Simulation summary

compound  system  functional  remark  result
dissociative electron attachment to gas-phase TeHCl yielding Cl⁻ and TeH  -  r2SCAN-D4//ωB97X-D3(BJ)  not checked against measurements  thermochemical threshold energy at 0 K -1.08 eV
the transition state of the gas-phase abstraction Ru(cymene)(tmm) + H → Ru(cyclo[C(C(CH3)2)CHCHC(CH3)CHCH])(tmm) + H2  doublet path; cymene: p-cymene, tmm: trimethylenemethane  ωB97X-D3(BJ)  -  C-H distance (breaking bond) 1.28 Å; C-H Mayer bond order (breaking bond) 0.54; H-H distance (forming bond) 1.01 Å; H-H Mayer bond order (forming bond) 0.42